DFT-LDA run on SrCo3Ga2 (P6/mmm, #191), on the lattice of SrIr3Ga2 finished: net magnetic moment μ = 0.35 Bohr magnetons per atom
PET-OMat-S (machine-learned potential) run on In3As2Sb (P63mc) finished: mean atomic volume = 32.0 Å^3/atom
optB88-vdW run on AlAu2Cu9 (P-3m1) (remark: doubtful: it includes the strain energy of another functional's geometry) finished: ΔEf = -0.06 eV/atom
HSE run on SrNiZn2 (R3m, #160) finished: theoretical Eg = 0.00 eV
HISS run on ordered Ca2Ta0.5Nb0.5N3 (C2, #5) finished: conduction-band effective mass = 0.41 m_0
DD-RSH-CAM run on BN (F-43m), -0.5% biaxial strain in the (111) plane finished: theoretical Eg = 6.68 eV; vs experiment: unstrained BN (zincblende, F-43m): band gap = 6.4 eV (300 K, indirect)
GGA-PBEsol run on K2LiP (R3m, #160) finished: density = 1.599 g/cm³, average nearest-neighbor distance = 2.956 Å, a-axis length = 4.658 Å, average distance from the P site to its 3 nearest neighbors = 2.689 Å
GGA-PBEsol run on RbAgF2 (R-3m, #166) finished: modulus of rigidity (Hill average) = 3.33 GPa, Young's modulus (Voigt–Reuss–Hill average) = 9.41 GPa, C11 = 17.25 GPa, C12 = 11.60 GPa, C13 = 20.42 GPa
r²SCAN+D3(BJ)-ATM run on ordered SrZr0.5Ti0.5O3 (Pm, #6) finished: mean electronic dielectric constant ε∞ = 3.231, orientationally averaged refractive index in the long-wavelength limit = 1.798
mBEEF run on Hg4MgS4Se (R3m) (remark: doubtful: the gap is so narrow that the bands may be inverted) finished: hole eff. mass (directional harmonic avg.) = 0.123 m_0
GGA-PBEsol run on LaCo4Al3 (R-3m, #166) finished: C33 = 156.2 GPa, C44 = 12.01 GPa, Hill-averaged Poisson ratio = 0.374
GGA-PBEsol run on ordered In0.25Ga0.25Al0.5P0.5Sb0.5 (P2, #3) finished: ΔEf = -0.19 eV/atom
optB88-vdW run on BaSrSn (P4/nmm, #129) (remark: doubtful: it includes the strain energy of another functional's geometry) finished: ΔEf = -0.67 eV/atom
r²SCAN+D3(BJ) run on rhombohedral Bi2Te3 (R-3m), -1.2% uniaxial strain along [1-100] finished: ⟨ε⊥⟩ = 0.408 %
GGA-PBEsol run on In5Sn (Cmmm, #65) (remark: doubtful) finished: density of states within about 0.2 eV of the Fermi energy = 0.423 states/eV per atom
revTPSS run on Sr2CuO2I (R-3m, #166) finished: theoretical direct band gap = 2.518 eV
r²SCAN run on Ti2CSi (Imm2, #44) finished: mean atomic volume = 12.3 Å^3/atom
r²SCAN run on RhInO4 (P21/c, #14) finished: average distance from the Rh site to its 6 nearest neighbors = 1.950 Å
optB86b-vdW run on cubic Ca2Sn finished: mean atomic volume = 35.1 Å^3/atom
r²SCAN run on ScSbSe (P4/nmm) finished: ρ(300 K) = 16.3 μΩ·cm
r²SCAN run on Cu2SiS2Te (Imm2), at 8 GPa finished: a-axis length = 3.782 Å, unit-cell parameter b = 10.92 Å, c = 5.360 Å, density = 5.203 g/cm³, average nearest-neighbor distance = 2.205 Å, shortest S nearest-neighbour distance = 2.094 Å
AM05 run on Hf2MoPd (P4/mmm, #123) finished: theoretical Eg = 0.00 eV
rVV10 run on Ta2AgBr12 (P-1, #2) finished: density of states within about 0.4 eV of the Fermi energy = 0.429 states/eV per atom, modulus of rigidity (Hill average) = 8.93 GPa, Young's modulus (Voigt–Reuss–Hill average) = 23.23 GPa, Hill-averaged Poisson ratio = 0.300
r²SCAN run on TiNb3 (P4/mmm, #123) finished: C13 = 129.0 GPa, C33 = 222.4 GPa, C44 = 25.49 GPa, Hill-averaged Poisson ratio = 0.403, longitudinal acoustic velocity (polycrystalline average) = 5.152 km s⁻¹, shear sound speed (polycrystalline) = 2.081 km s⁻¹